Calculated properties

CrGeO4(110) [I41md], 6.6 Å film
functional: r²SCAN+rVV10
density of states within about 0.2 eV of the Fermi energy: 0.311 states/eV per atom
spin polarization near the Fermi level: 100 %
maximum site-projected spin moment: 2.306 Bohr magnetons